Formula, System, Theory, Remark, Hydrogen-bond length from H to its acceptor (accepted from O) [Å], Height above the adsorbate-free surface's top heavy atom [Å]
"hydroxylated MgO(111), with 13.1 bridging OH per nm²", "Cl atom (in Cl3Ti; bonded to Ti; accepting an H bond from O; Cl-Ti 2.46 Å) of the adsorbed product of the step O-H* + TiCl4 → O-TiCl3* + HCl, coverage 1.09 per nm²", r2SCAN+rVV10, the product may have lower forms, 2.26, 2.6